4H-SiC in P63mc, vanadium (V, which isn't a vacancy) on Si's site next to interstitial C, 4H polytype, charge +2, spin 1/2, on the quasi-cubic site of Si, about Cs symmetry, nucleus: C with 1 C at 1.46 Å, 3 Si at 1.91 to 2.17 Å and 1 V at 2.13 Å, 2.13 Å from the atom with the most spin by DFT-HSE06 -> ¹³C hyperfine A-tensor eigenvalue closest to zero 4.30 MHz, middle principal component of the carbon-13 HFC tensor (ordered by magnitude) -15.5 MHz, largest-magnitude principal component of the carbon-13 HFC tensor -17.2 MHz, core polarisation term of the ¹³C isotropic HFCC -5.89 MHz
cubic diamond (carbon), complex of interstitial C and a substitutional Al atom, charge 0, spin 1/2, about C1 symmetry, nucleus: C with 3 C at 1.33 to 1.44 Å, part of the defect and with the most spin by DFT-HSE06 -> ¹³C hyperfine A-tensor eigenvalue closest to zero 8.99 MHz, middle principal component of the carbon-13 HFC tensor (ordered by magnitude) 10.7 MHz, largest-magnitude principal component of the carbon-13 HFC tensor 251 MHz, core polarisation term of the ¹³C isotropic HFCC -95.9 MHz